DFT results

Formula & Case & Method & Remark & Result \\
\hline
Cl loss from MoO₂Cl₂* to give MoO₂Cl* and Cl* on the Si-terminated (101̄1) facet of hexagonal-phase MoSi₂ & - & harmonic transition-state theory on rev-vdW-DF2 & this method missed its lab check on barriers & log₁₀ of the forward rate constant kf (s⁻¹) at 200 °C 10.4; log₁₀ of the forward rate constant kf (s⁻¹) at 300 °C 10.7; log₁₀ of the forward rate constant kf (s⁻¹) at 400 °C 11.0; log10 of the reverse rate constant in s⁻¹ at 300 °C, per site at unit coverages 6.4; log10 of the reaction probability per gas-surface collision at 300 °C 0.0 \\
surface reaction H₂O_ads + F_ads → HF_ads + OH_ads on Al-terminated θ-CuAl₂(001) & - & harmonic transition-state theory on optB88-vdW//rev-vdW-DF2 & the same calculation in rev-vdW-DF2 missed its lab check on barriers; a lower minimum lies just before the saddle & log10 of the forward rate constant in s⁻¹ at 200 °C, per site at unit coverages 6.3; log10 of the forward rate constant in s⁻¹ at 300 °C, per site at unit coverages 7.6; log10 of the forward rate constant in s⁻¹ at 400 °C, per site at unit coverages 8.5 \\
*Ni(CH₂CHCH₂)₂ → *Ni(CH₂CHCH₂)(CH₂CHCH) + *H on the Ni/Si-terminated NiSi(111) facet & - & harmonic transition-state theory on r²SCAN+rVV10//rev-vdW-DF2 & the same calculation in rev-vdW-DF2 missed its lab check on barriers & log₁₀ of the forward rate constant kf (s⁻¹) at 200 °C 1.6; log₁₀ of the forward rate constant kf (s⁻¹) at 300 °C 3.6; log₁₀ of the forward rate constant kf (s⁻¹) at 400 °C 5.0; log10 of the reverse rate constant in s⁻¹ at 300 °C, per site at unit coverages -5.3; log10 of the reaction probability per gas-surface collision at 300 °C 0.0 \\
reaction Ru(dmbd)(CO)3* → Ru(CH3C(CH)C(CH2)CH3)(CO)3* + H* on Ru(0001) precovered with 7.5 O per nm² & 1.59 nm² cell, dmbd: 2,3-dimethylbutadiene & harmonic transition-state theory on r²SCAN+rVV10//rev-vdW-DF2 & the same calculation in rev-vdW-DF2 missed its lab check on clean surfaces' barriers; an adsorbed state may be short-lived; may be too fast, as any rise to the separated fragments isn't counted & log₁₀ of the forward rate constant kf (s⁻¹) at 200 °C 3.8; log₁₀ of the forward rate constant kf (s⁻¹) at 300 °C 5.6; log₁₀ of the forward rate constant kf (s⁻¹) at 400 °C 6.8 \\